Task: estimate the HSEsol result for KCdP (P63/mmc, hexagonal).
Answer: cell volume per atom 27.1 A^3/atom

Task: estimate the r²SCAN result for VNiB (Cmcm).
Answer: bulk modulus 262 GPa